First-principles data

Q: What does r²SCAN give for the Ni$_7$PdSi$_8$(010) surface (P-1, triclinic) (Si termination above Ni and Ni)?
A: The E$_{vac}$ − E$_F$ is 4.89 eV.

Task: estimate the r²SCAN result for the (001) surface of La2Rh3IrGe4 (P-4m2) (ending in half a plane of La over Ge).
Answer: E$_{vac}$ − E$_F$ 2.18 eV

Q: What does r²SCAN give for the (011) surface of V4WMo3 (Pmmm) (ending in VMo over VW)?
A: The E$_{vac}$ − E$_F$ is 3.87 eV.

Q: What does r²SCAN give for the MgCo$_2$Si(001) surface (P4/mmm, tetragonal) (half a layer of Mg termination above Co)?
A: The E$_{vac}$ − E$_F$ is 3.19 eV.

Q: What does r2SCAN+rVV10 give for the LiLaBi$_2$(102) surface (P4/nmm, tetragonal) (LiLaBi termination above Bi)?
A: The E$_{vac}$ − E$_F$ is 3.62 eV.

Task: estimate the r²SCAN result for the NiIr$_2$F$_9$(01-12) surface (P321, trigonal) (half a layer of NiF termination above F).
Answer: E$_{vac}$ − E$_F$ 7.16 eV

Q: What does r²SCAN give for the CrRh$_2$Te$_4$(100) surface (C2/m, monoclinic) (Cr termination above 2 Te)?
A: The E$_{vac}$ − E$_F$ is 3.64 eV.

Task: estimate the r²SCAN result for the SnGe(10-11) surface (P6$_3$mc, hexagonal) (Sn termination above Ge).
Answer: E$_{vac}$ − E$_F$ 4.84 eV

Q: What does r²SCAN give for the L10 NiPt(001) surface (half a layer of Ni termination above Pt)?
A: The E$_{vac}$ − E$_F$ is 4.24 eV.

Q: What does r²SCAN give for the NiSbF(010) surface (Pmmn, orthorhombic) (half a layer of NiSbF termination above NiSbF)?
A: The E$_{vac}$ − E$_F$ is 4.96 eV.

Task: estimate the r²SCAN result for the (10-11) surface of Zr2CO (R3m) (ending in Zr over C).
Answer: E$_{vac}$ − E$_F$ 3.67 eV

Q: What does r²SCAN give for the (10-10) surface of SmAgSi (P-62m) (ending in Ag over Si)?
A: The E$_{vac}$ − E$_F$ is 3.88 eV.